LC-ωPBE-D3(BJ)/SMD//B3LYP-D4 with no outer waters and a literature proton hydration energy predicts that the aqueous equilibrium [Cu(NH3)(H2O)4]²⁺ ⇌ [Cu(NH3)(OH)(H2O)3]⁺ + H⁺ (remark: the same calculation in ωB97M-V/SMD missed its lab check; the method's mean absolute error on like measurements is 4.1 log units) has a pKa at 25 °C of 6.3.

r²SCAN with spin–orbit coupling + Boltzmann transport with a constant mean free path gives rhombohedral Bi₃Se₄ (R3̄m) (crystal structure from r2SCAN) (remark: the same calculation in r2SCAN missed its lab check; without dispersion, so weakly bound layers or chains may lie too far apart; so anisotropic that a polycrystal's value can lie far from the mean) an apparent carrier density from the size of the mean Hall coefficient at 295 K of 0.829 ×10²² cm⁻³ and a Hall mobility at 295 K per nm of mean free path of 1.97 cm²/(V s).

ωB97M-V//PBE0-D3(BJ) gives the gas-phase reaction Lu(OtBu)3 → Lu(OH)(OtBu)2 + Me2C=CH2 (remark: not checked against measurements) a reaction enthalpy at 298 K of 65.2 kJ/mol, a Gibbs energy of reaction at 298 K and 1 bar of 13 kJ/mol, a Gibbs energy of reaction at 500 K and 1 bar of -26 kJ/mol and a Gibbs energy of reaction at 700 K and 1 bar of -64 kJ/mol.

PBE0-D3(BJ)//ωB97X-D3(BJ) predicts that the gas-phase dissociative ionization e⁻ + SbH2Me → SbHMe + H⁺ + 2 e⁻ (remark: not checked against measurements) has a thermochemical threshold energy at 0 K of 16.35 eV.

HSE06 on r²SCAN geometries predicts that an In atom (neighbours O at 2.05, 2.08, 2.14, 2.19 and 2.29 Å; nearest metal Zn at 2.97 Å; 2.9 Å from the defect) at interstitial H (charge 0; as H on metal; nearest metals Zn at 1.8 Å, Zn at 1.8 Å, In at 2.9 Å, In at 3.0 Å and Zn at 3.2 Å) in amorphous oxide of In and Zn in the atomic ratio 1:1 (remark: a learned potential made the glass; the structure isn't a minimum in HSE06; this method's Ga and In couplings were 30 to 70% too small in two measured radicals; the isotropic part lacks core polarization; this form is never the stable one in HSE06) has an isotropic ¹¹⁵In hyperfine coupling of -56.2 MHz, a principal ¹¹⁵In hyperfine value (smallest in size) of -54.0 MHz, a principal ¹¹⁵In hyperfine value (middle in size) of -55.2 MHz and a principal ¹¹⁵In hyperfine value (largest in size) of -59.5 MHz.

r²SCAN predicts that Se on Au's site at the intrinsic stacking fault on (111) in cubic gold (Fm3̄m) (remark: not checked against measurements; a lower structure may be missing) has a segregation energy (on the site nearest the fault plane, negative if bound) of -0.104 eV.

GGA-PBEsol predicts that a single iridium adatom on iridium (111) with molybdenum on a quarter of the top-layer lattice sites (remark: the same calculation in r2SCAN+rVV10 missed its lab check on metal adatoms; the added element's arrangement is assumed) has an adsorption energy from the free atom (negative if bound) of -6.817 eV.

r²SCAN+rVV10//rev-vdW-DF2 gives an adlayer of Cp on Al-terminated θ-CuAl2(001) (1.46 nm² cell) (remark: not checked against measurements; the surface itself rearranges) a mean formation energy per adsorbate (4.8 per nm², against CH4(g) and H2(g)) of 6.36 eV and a mean formation energy per adsorbate (5.5 per nm², against CH4(g) and H2(g)) of 6.67 eV.

PBE0-D3(BJ)/SMD//B3LYP-D4 predicts that Ga–N bond cleavage in Ga(OH)₂(H₂O)-NHGa(OH)₂(H₂O) (a cluster model of GaN) by H₂SO₄ in aqueous solution (route starting with metal binding of the new group, in 1 M pre-associated etchant with 3 extra explicit solvent waters) (remark: this method missed its lab check; the metal has fewer neighbors than in many solids, so may react far more easily than its film; the metal may hold too few waters; ωB97M-V's barriers on metals are below measured ones; forms with a further bridge, which can be much lower, were left out) has a Gibbs energy barrier at 25 °C (largest rise from the reactants or any minimum reached first) of 67.0 kJ/mol and a log10 of the Eyring rate per bond in s⁻¹ (25 °C, 1 mol/L of preassociated etchant) of 1.0.

r²SCAN predicts that an O atom (bonded to 2 In and 1 Ga at 1.82 to 2.17 Å) in amorphous oxide with a metal composition of In:Ga:Zn = 4:1:1 (pristine, quenched model 3) (remark: such values missed their lab check; a learned potential made the glass) has a quadrupole coupling C_Q of ¹⁷O of 5.20 MHz and a field-gradient asymmetry η of 0.36.

RPBE//r²SCAN+rVV10 gives the removal of one surface atom as SiCl4(g) on Si₀.₅Ge₀.₅(100)-(2×1), one H on each dimer atom, with 6.5 H nm⁻² subsequently substituted by Cl (1.23 nm² supercell) (remark: not checked against measurements; an upper bound; one random arrangement of the alloy) a removal energy (at the easiest site found, with any ligands taken from the surface) of 1.58 eV.

ωB97M-V//ωB97X-D3(BJ) predicts that the gas-phase dissociative ionization e⁻ + 4-MeC6H4NH2 → C6H6N (SMILES Nc1cc[c]cc1) + CH3⁺ + 2 e⁻ (parent molecule: 4-methylaniline) has a thermochemical threshold energy at 0 K of 14.21 eV.